DFT results

rev-vdW-DF2 run on hexagonal WMoTe4 [P-6m2], +3% isotropic strain within the (0001) plane (remark: doubtful) finished: ΔE vs. the undeformed cell = 20.20 meV/atom
PBE run on trigonal ScInN2 [P3m1], under biaxial strain of -3% in the (0001) plane, other dimensions fixed finished: ΔE vs. the undeformed cell = 29.60 meV/atom, average in-plane stress (tensile positive) = -10.96 GPa
PBEsol run on monoclinic Sc2GaAlO6 [Cm], -3% [010] uniaxial strain finished: ΔE vs. the undeformed cell = 9.228 meV/atom, uniaxial tensile stress (negative in compression) = -9.246 GPa
CHGNet 0.3.0 (machine-learned potential) run on YScGa2O6 [P-3m1], -1.5% biaxial strain in the (10-10) plane finished: ΔE vs. the undeformed cell = 3.600 meV/atom, average in-plane stress (tensile positive) = -3.254 GPa